Computed values

crystal; functional; remark; base-10 logarithm of the compensating charge per cubic centimeter
Cu2O, doped with 10^18 cm⁻³ N, grown at 900 °C with anion share 0.4; r2SCAN; -; 16.24
MoSe2:Nb (N_Nb = 10^20.7 cm⁻³, T_growth = 1100 °C, anion share = 0.72); HSE06 defect energies in mass action; an upper limit; 12